Simulation summary

## Nb₇Au [P4/mmm, No. 123], Ta dopant on a Nb site (site 3 of 3), 1 in 28
HSE results
energy of substitution: -0.02 eV

## Hf2ZrVS8 [P2/m], N substituting for S (next to 2 Hf and 1 V), 1 in 16
r²SCAN results
remark: doubtful: it includes the strain energy of another functional's geometry
energy of substitution: 0.86 eV

## Ba₂TiRuO₆ [P4/mmm, No. 123], F dopant on an O site (next to 2 Ru), 1 in 18
HSE results
remark: doubtful: it includes the strain energy of another functional's geometry
energy of substitution: -1.72 eV

## Li₄HF₃ [Pm3̄m, No. 221], O dopant on a F site, 1 in 12
GGA-PBEsol results
energy of substitution: 3.89 eV

## LiAuP₂ [C2/m, No. 12], Cd dopant on an Au site, 1 in 12
DFT-LDA results
remark: doubtful: it includes the strain energy of another functional's geometry
energy of substitution: 0.42 eV

## Ta2Si [I4/mcm], Li substituting for Si, 1 in 8
r2SCAN+SOC results
energy of substitution: 2.78 eV

## MoSi2-type Au₂Al, In dopant on an Al site, 1 in 9
HSE results
energy of substitution: 0.84 eV

## Hf₂VN₃ [P3̄m1, No. 164], Ti dopant on a vanadium site, 1 in 4
GGA-PBEsol results
remark: doubtful
energy of substitution: -1.71 eV

## stannite Cu₂ZnSiTe₄ [I4̄2m, No. 121], Zr dopant on a Zn site, 1 in 5
r²SCAN results
energy of substitution: 0.54 eV

## HfZr₃Bi₄ [Pmmn, No. 59], As dopant on a Bi site (site 1 of 3), 1 in 16
GGA-PBEsol results
energy of substitution: -1.16 eV

## Pb₅S₂Te₃ [C2/m, No. 12], As dopant on a Te site (site 1 of 2), 1 in 9
r²SCAN results
energy of substitution: 1.43 eV

## Sn₃GeSSe₇ [P3m1, No. 156], Br dopant on a Se site (site 6 of 7), 1 in 21
rev-vdW-DF2 results
energy of substitution: -0.76 eV

## WV₂O₆ [P4₂/mnm, No. 136], Pd dopant on a vanadium site, 1 in 8
GGA-PBEsol results
energy of substitution: 4.56 eV

## NaCrSe2 [P-3m1], Mn substituting for Cr, 1 in 9
r2SCAN+rVV10 results
energy of substitution: 0.51 eV

## Hf₂TaS₅Te [P1, No. 1], N dopant on a S site (site 2 of 5), 1 in 20
HSE06+D3(BJ) results
remark: doubtful: it includes the strain energy of another functional's geometry
energy of substitution: 0.50 eV

## Ta₄MoS₃Se₇ [Cm, No. 8], Sb dopant on a S site (site 1 of 3), 1 in 9
MS1 results
remark: doubtful: it includes the strain energy of another functional's geometry
energy of substitution: 2.46 eV